DFT results

V3Ru (Pm-3n) by rMS-RPBEl → calculated E_gap 0.00 eV
Sb2GaN2As (P3m1) by SCAN → calculated E_gap 0.20 eV
W2Se2STe (Cm) by HISS → calculated E_gap 1.00 eV
ordered Sc0.8Al0.2N (#87) by hybrid DFT (HSE06) → calculated E_gap 1.31 eV